{"compound": "Ca7Sb3O2", "space_group": "I4/mmm", "method": "r²SCAN", "mean interband ε2 from 800 to 2500 nm": 6.5}